compound; space group; system; method; shortest distance from La to the nearest La [Å]; shortest distance from La to the nearest Al [Å]; shortest distance from Al to the nearest Al [Å]
LaAl2; Fd-3m, #227; randomly distributed Al vacancies, 9% of Al sites, equivalent to 5.9 per 100 total lattice sites; PBEsol; 3.28; 3.24; 2.74